When Hf on Ga's site next to interstitial O in beta-Ga2O3 (space group C2/m) (charge +1, at a 6-fold site of Ga and a 3-fold site of O, C1 symmetry) is calculated with PBEsol at r2SCAN's lattice, the length of the defect's O-O bond is 1.540 Å.

We ran r2SCAN meta-GGA on the O_i-Y_La associate in hexagonal La2O3 (space group #164) (charge 0, at a 6-fold site of O, C1 symmetry) and found that its length of the defect's O-O bond is 1.459 Å and its total magnetic moment (spin contribution) is 0 Bohr magnetons.